DFT results

With r²SCAN, we obtain for tungsten at the molybdenum position in C15 ZrMo<sub>2</sub> (25% W doping) a density of states within about 0.4 eV of the Fermi level of 0.536 states/eV per atom.
With EV93, we obtain for the (11-20) surface of TaNb2VN4 (P-6m2) (7.2 Å film) a density of states within about 0.2 eV of the Fermi level of 0.333 states/eV per atom, a spin polarisation near the Fermi level of 28.13 % and a largest spin moment on one atom of 1.206 μB.
With HSE, we obtain for manganese at the tungsten position in Al3 Co3 Ti1 W1 (No. 115) (substitution level 1/4) a density of states within about 0.4 eV of the Fermi level of 0.279 states/eV per atom, a spin polarisation near the Fermi level of -19.32 %, a net spin moment of the cell of 28.91 μB and a largest spin moment on one atom of 3.807 μB.
Calculations on ZrBrCl (R3m) with BEEF-vdW yield a hole mass (harmonic mean over directions) of 0.707 m_e.
Calculations on a neutral platinum antisite on the germanium site (next to 1 Ni and 8 Pt) in Ge3 Ni1 Pt5 (No. 8) (supercell size: 27 atoms) with GGA-PBEsol yield a density of states within about 0.4 eV of the Fermi level of 0.465 states/eV per atom.
Calculations on Ag9 Au1 Sn4 (No. 1) (far configuration) with r²SCAN yield a density of states within about 0.4 eV of the Fermi level of 0.296 states/eV per atom and an interaction energy of the pair (negative for attraction) of 0.000 eV.
Calculations on germanium at the arsenic position in As1 C1 Nb1 Ta1 (No. 164) (substitution level 1/8) with rMS-RPBEl (remark: doubtful: it includes the strain energy of another functional's geometry) yield a substitution energy of 0.43 eV.
With GGA-PBEsol, we obtain for Hf2 Mo1 Pt1 Si2 (No. 31) a bulk modulus of 197 GPa.